DFT results

compound & symmetry & theory & total magnetic moment per atom [μ_B/atom] \\
\hline
Nb3Be3Ga2 & Cmcm & r2SCAN & 0.00 \\
Hf$_3$Zn$_{11}$ & Cmmm & r2SCAN & 0.00 \\
sigma-phase V$_2$Co & - & r2SCAN & 0.00 \\
LiSi$_2$N$_3$ & Cmc2$_1$ & HSE06 & 0.00 \\
MgZn$_{15}$Be$_{16}$Te$_{32}$ & I$\bar{4}$m2 & HSEsol & 0.00 \\
Pb$_4$Zr$_3$TiO$_{12}$ (PZT 75/25) & Pm & r2SCAN & 0.00 \\
LuCu$_2$Si$_2$ & I4/mmm & r2SCAN & 0.00 \\
ZrNbSe$_4$ & P2/m & r2SCAN+rVV10 & 0.00 \\
Zr2PI2 & P-3m1 & r2SCAN+D4 & 0.00 \\
CsYCdTe$_3$ & Cmcm & r2SCAN & 0.00 \\
Sr$_3$Ga$_2$N$_4$ & Pnna & r2SCAN+rVV10 & 0.00 \\
Ba$_2$LuSbO$_6$ & Fm$\bar{3}$m & HSE06 & 0.00 \\